Simulation summary

Crystal, Space group, Theory, Remark, Result
La₂Cu₄Sn₃Ge, "P4̄m2, no. 115", DFT-r2SCAN, -, per-atom electron population of the occupied Ge(4p) states 2.9; Ge 4p-band center vs. E_F (occupied states) -3.06 eV
Mg2Pd8As, P4/mmm, DFT-r2SCAN, "metallic, and in good metals electrons carry most of the heat", B/G 2.94; longitudinal sound velocity v_L 4.75 km/s; v_t 2.30 km/s; Debye velocity 2.58 km/s; Debye temperature (Θ_D) 308 K; minimum lattice contribution to the thermal conductivity 0.83 W/(m K)
BaAg₂In₂, "I4/mmm, no. 139", DFT-r2SCAN, -, "ε″ (interband, 3 eV) 8.5; ε″ (interband, 5 eV) 4.7"
Cm₆ReO₁₂, "R3̄, no. 148", DFT-HSE06, -, calculated energy gap 1.84 eV
eta2-CuAl, -, DFT-r2SCAN, -, per-atom electron population of the occupied Cu(3d) states 9.7; Cu 3d-band center vs. E_F (occupied states) -4.23 eV; per-atom electron population of the occupied Al(3p) states 2.5; Al 3p-band center vs. E_F (occupied states) -4.15 eV
HfSbS, "C2/m, no. 12", DFT-HSE06, -, calculated energy gap 0.00 eV
VBrCl, P3m1, DFT-HSE06, -, calculated energy gap 4.20 eV
SnV₂WO₈, "Cmmm, no. 65", r2SCAN+U, -, effective mass of electrons along the crystallographic c axis 0.57 m_e; conduction-band effective mass along b 0.93 m_e; m_e* along a 1.6 m_e
Sc₆VTe₂, "P6̄2m, no. 189", DFT-r2SCAN, -, slope of ln(magnetic moment) vs. ln(volume) 1.87; bulk modulus of elasticity 63.2 GPa
CsMgRhF6, Imma, r2SCAN shifted to the HSE06 gap, -, direct-transition absorption onset at α = 1 × 10⁴ cm⁻¹ 3.86 eV; calculated absorption onset relative to the band gap 0.20 eV; direct-transition absorption onset at α = 10 × 10⁴ cm⁻¹ 4.24 eV; optical absorption coefficient for vertical transitions at a wavelength of 589 nm 0.00 per μm; ideal PCE at 0.5 μm absorber thickness (direct transitions only) 0.2 %
Ca₂Tc₂CP₂, "C2/m, no. 12", DFT-r2SCAN, -, Tc–C nearest-neighbor distance 1.90 angstrom; Tc–P nearest-neighbor distance 2.34 angstrom; Ca–C nearest-neighbor distance 2.68 angstrom
CaMgAuGa, C2/m, DFT-r2SCAN, -, density of states at the Fermi energy 0.38 per eV per atom
RbLiCmO₃, "Cmcm, no. 63", DFT-r2SCAN, -, per-atom electron population of the occupied Rb(4p) states 5.9; Rb 4p-band center vs. E_F (occupied states) -10.87 eV; Cm 6d electron count per atom (filled states) 1.4; Cm 6d band centre vs. E_F (occupied states) -3.56 eV; Cm 5f electron count per atom (filled states) 6.9; Cm 5f band centre vs. E_F (occupied states) -2.30 eV
ScVO3, Pnma, r2SCAN+U, -, abs(C_Q) for V 7.09 MHz; highest nuclear quadrupole resonance frequency of vanadium 1.50 MHz
RbGd(SO4)2·H2O, P21/c, DFT-r2SCAN, -, "per-atom electron population of the occupied Rb(4p) states 6.0; rubidium 4p band centre (filled states only, valence band top at zero) -7.96 eV; per-atom electron population of the occupied Gd(5d) states 1.1; gadolinium 5d band centre (filled states only, valence band top at zero) -4.02 eV; per-atom electron population of the occupied Gd(4f) states 7.1; gadolinium 4f band centre (filled states only, valence band top at zero) -2.50 eV"
TaNb₂W, "P4/mmm, no. 123", DFT-r2SCAN, -, unscreened free-carrier plasma energy ħω_p 8.15 eV; minimum unscreened plasma energy over polarizations 7.97 eV; lowest plasmon excitation energy 11.84 eV; plasmonic quality factor −ε_1/ε_2 at 633 nm 0.02; absorptance averaged over the solar spectrum in the opaque limit 34 %; visible light transmission (VLT) through a 10 nm film 21 %